post-perovskite GeMgO₃, zinc on the germanium site (Zn_Ge), site fraction 1/6 / DFT (PBEsol) / M_tot per cell 2 μB / maximum local spin moment 0.255 μB
Ta2O5 in Cmmm, Cr substituting for Ta, 1 in 8 / r2SCAN meta-GGA / M_tot per cell 1 μB / maximum local spin moment 0.946 μB
InO₄P in No. 141, tin on the indium site (Sn_In), site fraction 1/6 / DD-RSH-CAM (remark: doubtful) / M_tot per cell 0.500 μB / maximum local spin moment 0.189 μB
scheelite-type LuO₄V in No. 88, dysprosium on the lutetium site (Dy_Lu), 25% Dy doping / HSE06 hybrid DFT / M_tot per cell 5 μB / maximum local spin moment 4.915 μB
Cs₂Mn₃Se₄ in No. 72, neutral manganese interstitial (Mnᵢ), 36 atoms per supercell / optB86b-vdW (remark: not the ground state) / M_tot per cell 63 μB / maximum local spin moment 4.267 μB
CdMgTe₄Zn₂ in No. 6, neutral missing zinc atom (v_Zn) (site 1 of 2), 32 atoms per supercell / TASK (remark: doubtful: the moment doesn't fit the electron count, so bands are partly filled on this k-mesh) / M_tot per cell 0.993 μB / maximum local spin moment 0.136 μB
Cd₄S₃Te₃Zn₂ in No. 156, indium on the cadmium site (In_Cd) (site 2 of 4), site fraction 1/12 / HSE12 (remark: doubtful) / M_tot per cell 0.500 μB / maximum local spin moment 0.170 μB
monoclinic CaGe₂O₅, rhenium on the calcium site (Re_Ca), 16.7% Re doping / DFT (PBEsol) (remark: doubtful: the moment doesn't fit the electron count, so bands are partly filled on this k-mesh) / M_tot per cell 3.222 μB / maximum local spin moment 1.837 μB
Ba2Lu2O5 in Ima2, P substituting for O (site 1 of 3), 1 in 20 / DFT (PBEsol) (remark: doubtful: it relaxed to a cell whose proportions differ from the given one's by over 8%) / M_tot per cell 1 μB / maximum local spin moment 0.478 μB
D019 Fe₃Sn, magnesium on the tin site (Mg_Sn), site fraction 1/6 / r2SCAN meta-GGA (remark: doubtful) / M_tot per cell 47.54 μB
InVO4 in Pnc2, neutral V vacancy, 24-atom cell / r2SCAN meta-GGA / M_tot per cell 5 μB / maximum local spin moment 0.793 μB
Ge₂O₆Zr in No. 15, scandium on the zirconium site (Sc_Zr), site fraction 1/4 / HSE06 hybrid DFT / M_tot per cell 1 μB
FeIO₆Rb in No. 149, neutral iodine interstitial (Iᵢ), 27 atoms per supercell / r2SCAN meta-GGA / M_tot per cell 7 μB / maximum local spin moment 1.745 μB
Cu3V2O8 in P21/c, Ta substituting for V, 1 in 4 / r²SCAN+rVV10 (remark: not the ground state) / M_tot per cell 6 μB / maximum local spin moment 0.687 μB
HgC4N2H4Br2 in C2/m, neutral C vacancy, 26-atom cell / HSE06+D3(BJ) (remark: doubtful: the cell's symmetry or starting geometry may have kept it from a lower structure) / M_tot per cell 2 μB
tetragonal scheelite BiVO4 in I41/a, Ni substituting for Bi, 1 in 4 / r2SCAN meta-GGA (remark: doubtful: the moment doesn't fit the electron count, so bands are partly filled on this k-mesh) / M_tot per cell 2.593 μB / maximum local spin moment 1.687 μB
wurtzite-stannite Cu₂Se₄SiZn, bismuth on the selenium site (Bi_Se) (site 3 of 3), site fraction 1/16 / r²SCAN+D3(BJ)-ATM / M_tot per cell 1 μB / maximum local spin moment 0.182 μB
AuI in No. 70, nickel on the gold site (Ni_Au), site fraction 1/16 / r²SCAN+rVV10 / M_tot per cell 1 μB / maximum local spin moment 0.930 μB
α-Gd₂S₃, arsenic on the sulfur site (As_S) (site 3 of 3), site fraction 1/24 / r2SCAN meta-GGA / M_tot per cell 113 μB / maximum local spin moment 6.811 μB
Br₄Mo in No. 12, neutral missing molybdenum atom (v_Mo), 30 atoms per supercell / r2SCAN meta-GGA (remark: doubtful: the cell, or its vacuum, may be too small for this result) / M_tot per cell 4 μB / maximum local spin moment 0.930 μB
GaGe₅Mn₆Sc in No. 187, neutral missing germanium atom (v_Ge) (site 1 of 4), 39 atoms per supercell / r2SCAN meta-GGA (remark: doubtful) / M_tot per cell 42.39 μB
Al₃Ga₂In₃P₈ in No. 8, mercury on the gallium site (Hg_Ga) (site 1 of 2), site fraction 1/4 / DFT (PBEsol) (remark: doubtful) / M_tot per cell 0.330 μB / maximum local spin moment 0.084 μB
CaO₆V₂ in No. 12, tantalum on the calcium site (Ta_Ca), 25% Ta doping / r2SCAN meta-GGA / M_tot per cell 3 μB / maximum local spin moment 0.631 μB
CaPS3, neutral S-on-P antisite in a sheet, 40-atom cell / DFT-LDA / M_tot per cell 1 μB / maximum local spin moment 0.227 μB